Formula & Space group & Case & Functional & Remark & Defect formation energy [eV] \\
\hline
SnTaS$_3$Se & P3m1 & neutral V$_{\mathrm{S}}$ (site 1 of 3), 24 atoms per supercell, pure elements as reference & LDA & doubtful: it includes the strain energy of another functional's geometry & 3.04 \\
Al6As5Sb & R3 & neutral Sb-on-As antisite (site 2 of 3), 48-atom cell, from the pure elements & r²SCAN+D3(BJ) & doubtful: it includes the strain energy of another functional's geometry & 0.79 \\
YGa6Al & P4/mmm & neutral C interstitial, 64-atom cell, from the pure elements & r²SCAN-L & doubtful: it includes the strain energy of another functional's geometry & 1.46 \\
SnSi7 & P21/m & neutral Cu interstitial, 32-atom cell, Si-rich & PET-MAD-S 1.6 (machine-learned potential) & - & 1.47 \\
Al$_3$Ir$_2$La & Cmcm & neutral Al$_{\mathrm{i}}$, 24 atoms per supercell, pure elements as reference & PBEsol & - & 1.86 \\
SnPbMg$_2$Se$_4$ & Pmm2 & neutral V$_{\mathrm{Se}}$ (site 2 of 4), 32 atoms per supercell, pure elements as reference & PET-OMat-S (machine-learned potential) & - & 2.33 \\
SnGe$_2$Si$_7$ & P1 & neutral V$_{\mathrm{Ge}}$ (site 2 of 2), 30 atoms per supercell, pure elements as reference & MS0 & doubtful: it includes the strain energy of another functional's geometry & 3.82 \\
Hf3Zr3Ti2N8 & Cm & neutral N vacancy (next to 4 Hf, 1 Ti and 1 Zr), 48-atom cell, from the pure elements & PBEsol & - & 3.42 \\
Ir$_3$Ru$_3$V$_2$ & Pm & neutral Ru$_{\mathrm{V}}$ (site 1 of 2), 32 atoms per supercell, pure elements as reference & r2SCAN & - & 0.78 \\
BaGaSnSb3 & P21/m & neutral Sb vacancy (next to 3 Sn), 24-atom cell, from the pure elements & AM05 & doubtful: it includes the strain energy of another functional's geometry & 1.17 \\
In3Al4As7 & Cm & neutral H interstitial, 42-atom cell, from the pure elements & r²SCAN+rVV10 & - & 1.62 \\
NiFe$_5$B$_6$ & Amm2 & neutral V$_{\mathrm{Fe}}$ (site 2 of 3), 36 atoms per supercell, pure elements as reference & BEEF-vdW & doubtful: it includes the strain energy of another functional's geometry & 1.60 \\
Sc2HfFe9 & R-3m & neutral Fe vacancy (site 2 of 3), 36-atom cell, from the pure elements & optPBE-vdW & doubtful: it includes the strain energy of another functional's geometry & 1.31 \\
In3AlP3As & Pmm2 & neutral P-on-Al antisite, 32-atom cell, from the pure elements & PET-OMat-S (machine-learned potential) & - & 2.59 \\
ZnIr$_2$Hf & Fm-3m & neutral V$_{\mathrm{Ir}}$, 32 atoms per supercell, pure elements as reference & LDA+SOC & doubtful: it includes the strain energy of another functional's geometry & 1.88 \\
Pd$_4$MgAs$_2$ & P1 & neutral V$_{\mathrm{Mg}}$ (12-fold site), 28 atoms per supercell, pure elements as reference & HSE06 & doubtful: it includes the strain energy of another functional's geometry & 1.87 \\
Ag3CuIn8 & P422 & neutral Cu-on-Ag antisite (site 1 of 3), 24-atom cell, from the pure elements & PBEsol & - & 0.10 \\
half-Heusler NbIrGe & F-43m & neutral Nb vacancy, 24-atom cell, from the pure elements & r2SCAN & - & 4.74 \\
SnZn$_3$Sr$_2$Ge$_4$ & P-4m2 & neutral Ge$_{\mathrm{Zn}}$ (5-fold site), 30 atoms per supercell, pure elements as reference & r2SCAN & doubtful & 1.04 \\
RuMn$_2$C$_6$N$_6$ & P-31m & neutral Ru$_{\mathrm{Mn}}$, 30 atoms per supercell, pure elements as reference & PBEsol & - & 2.09 \\
W$_4$STe$_7$ & P3m1 & neutral S$_{\mathrm{Te}}$ (site 1 of 7), 36 atoms per supercell, pure elements as reference & r²SCAN+rVV10 & - & -1.22 \\
SnHf$_2$S$_3$Se$_3$ & P3m1 & neutral V$_{\mathrm{S}}$ (site 2 of 3), 63 atoms per supercell, pure elements as reference & LDA & doubtful: it includes the strain energy of another functional's geometry & 1.93 \\
Ag$_3$PSe$_4$ & P-43n & neutral O$_{\mathrm{i}}$, 32 atoms per supercell, pure elements as reference & HSE06 & doubtful: it includes the strain energy of another functional's geometry & 2.43 \\
GaIn$_4$N$_5$ & Imm2 & neutral In$_{\mathrm{i}}$, 30 atoms per supercell, pure elements as reference & HSE06 & doubtful: it includes the strain energy of another functional's geometry & 6.00 \\
SnSi$_{13}$ & I-4m2 & neutral Si$_{\mathrm{i}}$, 28-atom simulation cell, Sn-rich chemical potentials & optB88-vdW & doubtful: it includes the strain energy of another functional's geometry & 3.63 \\
SnCuAgTe$_3$ & P2$_1$/m & neutral V$_{\mathrm{Cu}}$, 24 atoms per supercell, pure elements as reference & PET-OMat-S (machine-learned potential) & - & 0.28 \\
CrMo$_3$ & Pm-3n & neutral Mo$_{\mathrm{Cr}}$, 32-atom simulation cell, Mo-rich chemical potentials & r2SCAN & - & 0.57 \\
Sr$_2$TeBr$_2$ & R-3m & neutral Te$_{\mathrm{Br}}$, 35 atoms per supercell, pure elements as reference & r²SCAN+D3(BJ) & - & 3.14 \\
Cu2MoCl6 & - & neutral Cl vacancy in a sheet, 36-atom cell, from the pure elements & r²SCAN+D3(BJ) & doubtful: it includes the strain energy of another functional's geometry & 2.03 \\
Ni$_9$TiSc$_2$ & P4/mmm & neutral Ni$_{\mathrm{Ti}}$, 48 atoms per supercell, pure elements as reference & MACE-MPA-0 (machine-learned potential) & - & 2.43 \\
Cu$_4$ZrMg & F-43m & neutral V$_{\mathrm{Mg}}$, 24 atoms per supercell, pure elements as reference & PBEsol & - & 1.73 \\
Ba2MgPtO6 & Fm-3m & neutral Ba vacancy, 30-atom cell, from the pure elements & PBEsol & - & 8.66 \\